DFT results

Crystal	Symmetry	Case	Functional	Result
Al₂InN₄Sc	P2/m	under biaxial strain of +2% in the (001) plane, other dimensions fixed	r²SCAN	ΔE vs. the undeformed cell 13.76 meV per atom; direction-averaged in-plane stress σip (positive for tension) 10.79 GPa
Mg2Hg4Se5S	Cm	-0.75% biaxial strain in the (100) plane	GGA-PBEsol	ΔE vs. the undeformed cell 0.625 meV per atom; direction-averaged in-plane stress σip (positive for tension) -0.488 GPa
InGa3P2Sb2	Pm	-4.5% uniaxial strain along [100]	HSE	ΔE vs. the undeformed cell 21.26 meV per atom; axial stress under uniaxial loading (tensile positive) -5.886 GPa
stannite CZGeSe	-	-2% (001) biaxial strain	DFT-LDA	ΔE vs. the undeformed cell 4.710 meV per atom; direction-averaged in-plane stress σip (positive for tension) -1.791 GPa
Cl₂HgSb₂Se₂	C2/m	under biaxial strain of +2.4% in the (001) plane, other dimensions fixed	GGA-PBEsol	ΔE vs. the undeformed cell 5.187 meV per atom; direction-averaged in-plane stress σip (positive for tension) 1.166 GPa
Sc4AsSe3	Cmmm	+1% biaxial strain in the (001) plane	PET-OMat-S (machine-learned potential)	ΔE vs. the undeformed cell 1.648 meV per atom; direction-averaged in-plane stress σip (positive for tension) 1.262 GPa
BaGeAs2O8	C2/m	-0.5% biaxial strain in the (001) plane	GGA-PBEsol	ΔE vs. the undeformed cell 0.389 meV per atom; direction-averaged in-plane stress σip (positive for tension) -0.899 GPa
As₂Ba₃Br₃PSr₃	Cm	+2.4% (010) biaxial strain	SevenNet-0 (machine-learned potential)	ΔE vs. the undeformed cell 4.960 meV per atom; direction-averaged in-plane stress σip (positive for tension) 0.807 GPa
BiSTe	C2/m	+3.6% [010] uniaxial strain	GGA-PBEsol	ΔE vs. the undeformed cell 4.942 meV per atom; axial stress under uniaxial loading (tensile positive) 1.500 GPa
Cd₂Se₃Zn	P3m1	-1% [0001] uniaxial strain	GGA-PBEsol	ΔE vs. the undeformed cell 0.581 meV per atom; axial stress under uniaxial loading (tensile positive) -0.708 GPa
Cu5Ga	Cmmm	+1% biaxial strain in the (001) plane	PET-OMat-S (machine-learned potential)	ΔE vs. the undeformed cell 0.762 meV per atom; direction-averaged in-plane stress σip (positive for tension) 0.966 GPa
CsTiO6Cl	P312	+2.4% biaxial strain in the (0001) plane	GGA-PBEsol	ΔE vs. the undeformed cell 12.78 meV per atom; direction-averaged in-plane stress σip (positive for tension) 5.435 GPa